{"compound": "hexagonal Nb₆ZnBi₂", "space_group": "P-62m, #189", "method": "GGA-PBEsol", "calculated band gap [eV]": 0.0}
{"compound": "Sc3Ag3VTe8", "space_group": "R-3m", "system": "at 1.5 GPa", "method": "HSE", "density of states within about 0.4 eV of the Fermi level [states/eV per atom]": 0.183, "spin polarisation near the Fermi level [%]": 11.02, "largest spin moment on one atom [μB]": 2.008}
{"compound": "SiMnSe4", "space_group": "C2/m", "system": "on the lattice of TiMnSe4", "method": "r2SCAN+rVV10", "mean distance to the nearest neighbour [Å]": 2.459, "mean distance from the Si site to its 6 nearest neighbours [Å]": 2.464}
{"compound": "tetragonal Fe₅GaSn₂", "space_group": "P4/mmm, #123", "method": "GGA-PBEsol", "net moment [μB per atom]": 1.1}
{"compound": "monoclinic Cu₄PbGeS₄Se₂", "space_group": "Cm, #8", "method": "r²SCAN", "lattice constant a [Å]": 6.683, "lattice constant b [Å]": 11.69, "lattice constant c [Å]": 6.682, "density [g/cm³]": 5.486, "mean distance to the nearest neighbour [Å]": 2.310, "β of the conventional cell [°]": 108.0}
{"compound": "triclinic GaBiV₂O₈", "space_group": "P-1, #2", "method": "GGA-PBEsol", "hole mass (harmonic mean over directions) [m_e]": 1.567}
{"compound": "monoclinic C₂₈H₂₀N₂O₄", "space_group": "C2/c, #15", "method": "r2SCAN+D3(BJ)", "lowest optical phonon at the zone centre (negative if imaginary) [cm⁻¹]": 30.43}
{"compound": "rhombohedral ordered Sn₀.₅Ge₀.₅S", "space_group": "R-3m, #166", "method": "PET-OMAD-S (machine-learned potential)", "remark": "without LO-TO splitting", "top optical phonon [cm⁻¹]": 234}